Calculated properties

diamond cubic Si in Fd-3m, yttrium in an interstitial position (Y_i), global-minimum configuration found for each charge state
functional: HSE06
one third of the trace of the isotropic elastic dipole tensor, Tr(P)/3, in the +3 charge state with the Fermi energy at the valence-band edge (positive if the defect expands the lattice): 17.0 eV